First-principles data

GGA-PBEsol run on Si(100)-(2×1) surface made up of H–Si–Si–OH dimers with all OH groups on one side of the row, band of the Hf-O stretch of O bonded to Hf and Si (mixed with the motion of the slab's own bonds; one mode per cell) at the reacting site after the step O-H* + Hf(NEtMe)4 → O-Hf(NEtMe)3* + HNEtMe, slab model with a cell area of 1.2 nm² (remark: the product may have lower forms) finished: harmonic wavenumber = 457 cm-1